{"compound": "Ta2Pb", "space_group": "I4/mmm", "system": "-3.6% biaxial strain in the (110) plane, other dimensions held", "method": "DFT (LDA)", "remark": "without LO-TO splitting", "highest optical phonon frequency at Γ [cm⁻¹]": 192}
{"compound": "PtPbBaO3", "space_group": "C2/m", "method": "DFT-HSE06", "remark": "doubtful: this method may have relaxed the cell to another structure than the given one", "theoretical E_gap [eV]": 2.1}
{"compound": "AlGa2MgLa", "space_group": "I-4m2", "method": "r2SCAN+D3(BJ)", "mean atomic volume [A^3/atom]": 21}
{"compound": "wolframite-type MoNiO4", "space_group": "P2/c", "system": "(001)-plane biaxial strain: -1%", "method": "DFT-r2SCAN", "remark": "not the ground state", "mean atomic volume [A^3/atom]": 10}
{"compound": "Zr3Cu2", "space_group": "I4/mmm", "method": "PET-OMat-S (machine-learned potential)", "remark": "without LO-TO splitting", "highest optical phonon frequency at Γ [cm⁻¹]": 209}
{"compound": "HfTlRbF6", "space_group": "P312", "method": "vdW-DF3-opt2", "compression modulus [GPa]": 20}
{"compound": "CdCu2SiSe2Te2", "space_group": "C2", "method": "DFT-PBEsol", "compression modulus [GPa]": 62}
{"compound": "InNaSe2", "space_group": "I-42d", "system": "constrained to the NaGaSe2 lattice", "method": "DFT-PBEsol", "frequency of the lowest Γ-point optical mode (negative values denote imaginary frequencies) [cm⁻¹]": 30.26, "direction-averaged optical dielectric constant": 5.748, "n_avg (long-wavelength limit, mean over directions)": 2.397}
{"compound": "WPt", "space_group": "Pmma", "method": "sX-LDA", "average band velocity magnitude at E_F [10⁵ m/s]": 5.494}
{"compound": "Ba2CaGaO", "space_group": "P4/mmm", "method": "SevenNet-l3i5 (machine-learned potential)", "remark": "doubtful: the cell and its end members may not have kept one structure", "ΔH_mix relative to Ca3GaO (Pm-3m) and Ba3GaO (Pm-3m) [meV atom⁻¹]": 44.41}
{"compound": "Sc4S7O", "space_group": "Cm", "method": "DFT-r2SCAN", "⟨d_NN⟩ for O [angstrom]": 1.679, "⟨d_NN⟩ for S [angstrom]": 2.288}
{"compound": "CoNb2Si2", "space_group": "Immm", "method": "DFT-PBEsol", "frequency of the lowest Γ-point optical mode (negative values denote imaginary frequencies) [cm⁻¹]": 126.4, "total EPC strength λ": 0.339, "electronic mean free path ℓ at 300 K [nm]": 4.868}